r2SCAN-D4//ωB97X-D3(BJ) run on gaseous TiH(iPr)3, name: hydridotriisopropyltitanium (remark: not checked against measurements) finished: vertical ionization energy = 7.75 eV, adiabatic ionization energy (the cation is rearranged) = 5.70 eV, vertical electron affinity = 0.20 eV, adiabatic electron affinity = 0.63 eV, anion vertical detachment energy = 0.83 eV
PBE0-D3(BJ)//ωB97X-D3(BJ) run on gaseous MnCp(CO)2(PF3), name: dicarbonyl(cyclopentadienyl)(trifluorophosphine)manganese (remark: not checked against measurements; the double hybrid and the other functionals disagree) finished: vertical ionization energy = 8.00 eV, adiabatic ionization energy = 7.59 eV, adiabatic electron affinity = 0.46 eV, anion vertical detachment energy = 1.03 eV
ωB97M-V//ωB97X-D3(BJ) run on gaseous Zr(OMe)4(SMe2), name: (dimethyl sulfide)tetramethoxozirconium (remark: not checked against measurements) finished: vertical ionization energy = 8.86 eV, adiabatic ionization energy = 7.87 eV
CCSD(T)//ωB97X-D3(BJ) run on gaseous ReO2F3, name: trifluorodioxorhenium (remark: not checked against measurements) finished: vertical ionization energy = 13.68 eV, adiabatic ionization energy = 13.04 eV, vertical electron affinity = 2.43 eV, adiabatic electron affinity = 3.07 eV, anion vertical detachment energy = 3.52 eV
r2SCAN-D4//ωB97X-D3(BJ) run on gaseous Ge(hmds)2, name: bis(bis(trimethylsilyl)amido)germanium (remark: not checked against measurements) finished: vertical ionization energy = 7.28 eV, adiabatic ionization energy = 6.87 eV, vertical electron affinity = 0.32 eV, adiabatic electron affinity = 0.96 eV, anion vertical detachment energy = 1.41 eV
r2SCAN-D4//ωB97X-D3(BJ) run on gaseous LaCl3(PMe3), name: trichloro(trimethylphosphine)lanthanum (remark: not checked against measurements) finished: vertical ionization energy = 9.13 eV, adiabatic ionization energy = 7.97 eV, vertical electron affinity = 0.28 eV, adiabatic electron affinity = 0.78 eV, anion vertical detachment energy = 1.22 eV
PBE0-D3(BJ)//ωB97X-D3(BJ) run on gaseous VCl3(OSiMe3), name: trichloro(trimethylsiloxo)vanadium (remark: not checked against measurements) finished: vertical ionization energy = 8.69 eV, adiabatic ionization energy = 8.22 eV, vertical electron affinity = 2.62 eV, adiabatic electron affinity = 3.32 eV, anion vertical detachment energy = 3.90 eV
CCSD(T)//ωB97X-D3(BJ) run on gaseous S(NMe2)2, name: bis(dimethylamido)sulfur (remark: not checked against measurements) finished: vertical ionization energy = 8.21 eV, adiabatic ionization energy = 7.31 eV
PBE0-D3(BJ)//ωB97X-D3(BJ) run on gaseous CoFCl(tmeda), name: chlorofluoro(tetramethylethylenediamine)cobalt (remark: not checked against measurements) finished: vertical ionization energy = 7.67 eV, adiabatic ionization energy = 7.37 eV, adiabatic electron affinity (the anion is in loosely held pieces) = 0.24 eV, anion vertical detachment energy (the anion is in loosely held pieces) = 2.44 eV
ωB97M-V//ωB97X-D3(BJ) run on gaseous Ni(dmae)2, name: bis(2-dimethylaminoethoxo)nickel (remark: not checked against measurements) finished: vertical ionization energy = 6.72 eV, adiabatic ionization energy = 6.46 eV, adiabatic electron affinity = 0.11 eV, anion vertical detachment energy = 0.54 eV
CCSD(T)//ωB97X-D3(BJ) run on gaseous NbF4(NHMe), name: tetrafluoro(methylamido)niobium (remark: not checked against measurements) finished: vertical ionization energy = 10.53 eV, vertical electron affinity = 1.00 eV, adiabatic electron affinity = 1.61 eV, anion vertical detachment energy = 2.13 eV
ωB97M-V//ωB97X-D3(BJ) run on gaseous MgCp(OSiMe3), name: (cyclopentadienyl)(trimethylsiloxo)magnesium (remark: not checked against measurements) finished: vertical ionization energy = 9.05 eV, adiabatic ionization energy (the cation is rearranged) = 8.56 eV, adiabatic electron affinity = 0.08 eV, anion vertical detachment energy = 0.86 eV